First-principles data

## Si(111) with top-site H termination (one H per top Si atom) and 0.9 Cl per nm² substituted for H, 1.15 nm² cell
rev-vdW-DF2//r2SCAN+rVV10 results
remark: r2SCAN+rVV10 missed its lab check on level shifts
change in the vacuum level from the unmodified surface, with potentials aligned deep in the slab: 0.20 eV

## monolayer MoS₂ with O_S substitutions at a density of 11.5 nm⁻², 1.40 nm² cell
r2SCAN+rVV10 results
change in the vacuum level from the unmodified surface, with potentials aligned deep in the slab: 1.48 eV